Tl3AsSe3 (space group R3m), Va_As^{0} center, 28-atom cell / DFT (r2SCAN) / average nearest-neighbor outward relaxation at the defect site -0.722 angstrom / largest host-atom relaxation distance 2.093 angstrom